Simulation summary

compound	symmetry	case	method	remark	result
RbBrF	I4/mmm	-	DFT (PBEsol)	-	V/N 26.2 Å³ per atom
Ba2Cu2MnO2Se2	I4/mmm	-	DFT (r2SCAN)	-	electronic DOS in a window of about ±0.2 eV centered on the Fermi energy 0.085 states/eV per atom; spin polarisation near the Fermi level -30.32 %; largest atomic spin magnetic moment 4.212 μB
Be2HgSSe2	Cmc21	-	PET-MAD-S 1.6 (machine-learned potential)	-	lowest zone-center optical phonon frequency (negative if imaginary) 40.90 cm^-1
La2MnCoSi6	Amm2	(001) plane strained biaxially by -0.75%	DFT (PBEsol)	-	electronic DOS in a window of about ±0.2 eV centered on the Fermi energy 0.429 states/eV per atom; ΔE vs. the undeformed cell 1.292 meV atom⁻¹; mean biaxial stress (tension positive) -1.667 GPa
Mg6AlGe	P4/mmm	-	DFT (r2SCAN)	-	calculated band gap Eg 0.00 eV
CrMo2Pd6Zn3	Cmmm	-	hybrid DFT (HSE06)	not the ground state	magnetization M 0.35 μB/atom
Fe4GaZn	P-1	-	PBEsol+DMFT	-	highest long-lived on-site d-electron moment in the paramagnetic (PM) phase 1.907 μB; largest instantaneous d-shell moment m_inst 2.376 μB
Ba3Sc2S6	I4/mmm	-	DFT (PBEsol)	-	θD from the mean sound velocity 280.0 K
Hf3ZrCN3	Pmm2	-	PET-OMAD-S (machine-learned potential)	-	E_form -1.76 eV per atom
Ag2ZnVTe4	I-4	-	DFT (r2SCAN)	-	magnetization M 0.12 μB/atom
ZrTa3SiGe3Te4	Cm	-	r2SCAN+D3(BJ)	-	ρ 8.793 g/cm3; mean nearest-neighbour distance 2.705 angstrom; unit-cell parameter a 7.225 angstrom; length of lattice vector b 7.225 angstrom; cell parameter along the c axis 10.69 angstrom; ∠(a, c) of the conventional cell 109.7 deg
YNbSe4	I41/a	-	DFT (r2SCAN)	-	lowest zone-center optical phonon frequency (negative if imaginary) 35.01 cm^-1